Simulation summary

With HSEsol, we obtain for tetragonal Cd<sub>2</sub>SiTe<sub>4</sub> (P-42m, #111) a calculated smallest direct gap of 1.77 eV, a ρ of 5.53 g/cm^3 and a signed distance to the hull of all other phases (positive above) of 29 meV/atom.

With HSE06, we obtain for tetragonal CsNaTe (P4/nmm, #129) a calculated smallest direct gap of 2.89 eV.